First-principles data

DFT-r2SCAN predicts that La2PtCu5 (space group No. 63) has a colour CIELAB (L*) of 76, a colour CIELAB (a*) of 6, a colour CIELAB (b*) of 2 and a colour CIELAB (C*) of 7.
DFT-r2SCAN gives WNiSi (space group Pnma) a colour CIELAB (L*) of 76, a colour CIELAB (a*) of -2, a colour CIELAB (b*) of 0.00 and a colour CIELAB (C*) of 2.
DFT-r2SCAN gives Y3MgRhIr2Zn2 (space group No. 38) a colour CIELAB (L*) of 79, a colour CIELAB (a*) of 1, a colour CIELAB (b*) of -2 and a colour CIELAB (C*) of 2.
DFT-r2SCAN predicts that ordered Zr0.5Ti0.5Rh3 (space group No. 194) has a colour CIELAB (L*) of 82, a colour CIELAB (a*) of -2, a colour CIELAB (b*) of 0.00 and a colour CIELAB (C*) of 2.
DFT-r2SCAN gives VMnRh4Ga2 (space group No. 123) a colour CIELAB (L*) of 78, a colour CIELAB (a*) of -1, a colour CIELAB (b*) of 4 and a colour CIELAB (C*) of 4.
DFT-r2SCAN gives TaRh6Pt2 (space group No. 12) a colour CIELAB (L*) of 87, a colour CIELAB (a*) of 1, a colour CIELAB (b*) of 2 and a colour CIELAB (C*) of 2.
DFT-r2SCAN gives Pd5SnSe (space group No. 123) a colour CIELAB (L*) of 80, a colour CIELAB (a*) of 2, a colour CIELAB (b*) of 2 and a colour CIELAB (C*) of 3.
DFT-r2SCAN gives Hf2MoZn (space group No. 123) a colour CIELAB (L*) of 73, a colour CIELAB (a*) of 1, a colour CIELAB (b*) of 0.00 and a colour CIELAB (C*) of 1.
DFT-r2SCAN gives TiP2 (space group P4/nmm) a colour CIELAB (L*) of 80, a colour CIELAB (a*) of -2, a colour CIELAB (b*) of -1 and a colour CIELAB (C*) of 2.
DFT-r2SCAN gives Ni6CuZn5 (space group No. 71) a colour CIELAB (L*) of 80, a colour CIELAB (a*) of 0.00, a colour CIELAB (b*) of 12 and a colour CIELAB (C*) of 12.
DFT-r2SCAN gives Nb2CoPt (space group P4/mmm) a colour CIELAB (L*) of 82, a colour CIELAB (a*) of -2, a colour CIELAB (b*) of 3 and a colour CIELAB (C*) of 4.
DFT-r2SCAN gives UGa3 (space group No. 221) a colour CIELAB (L*) of 82, a colour CIELAB (a*) of 0.00, a colour CIELAB (b*) of -3 and a colour CIELAB (C*) of 3.
DFT-r2SCAN gives YScRh2 (space group No. 123) a colour CIELAB (L*) of 72, a colour CIELAB (a*) of 6, a colour CIELAB (b*) of 19 and a colour CIELAB (C*) of 20.
r²SCAN+rVV10 predicts that SrRhBi2 (space group No. 71) has a colour CIELAB (L*) of 74, a colour CIELAB (a*) of -3, a colour CIELAB (b*) of 8 and a colour CIELAB (C*) of 8.
DFT-r2SCAN gives La2Rh2CuGe3 (space group No. 38) a colour CIELAB (L*) of 72, a colour CIELAB (a*) of 3, a colour CIELAB (b*) of -1 and a colour CIELAB (C*) of 3.
DFT-r2SCAN gives Ti2Rh5Ge (space group No. 55) a colour CIELAB (L*) of 81, a colour CIELAB (a*) of 1, a colour CIELAB (b*) of -4 and a colour CIELAB (C*) of 4.